| compound | case | functional | vibrational frequency of H in the fixed host (lowest of three modes) [cm⁻¹] | vibrational frequency of H in the fixed host (middle of three modes) [cm⁻¹] | vibrational frequency of H in the fixed host (highest of three modes) [cm⁻¹] |
|---|---|---|---|---|---|
| Si/Ti-terminated C54-TiSi2(131) slab with H in a subsurface interstitial position | lattice labelled with a < b < c, θ = 1.4 H atoms nm⁻², preferred site 2.15–4.3 Å deep | rev-vdW-DF2 | 564 | 1049 | 1444 |